Simulation summary

- HCO on Ru(10-15) + 2.4 Me-amd/nm² precoverage, 1.69 nm² cell, Me-amd: N,N'-dimethylacetamidinate: rev-vdW-DF2 (remark: an adsorbed state may be short-lived) d(C_ads–Ru_surf), shortest 2.08 Å, d(H_ads–Ru_surf), shortest 1.84 Å, d(O_ads–Ru_surf), shortest 2.20 Å, d(C–H) in the adsorbate 1.23 Å, d(C–O) in the adsorbate 1.37 Å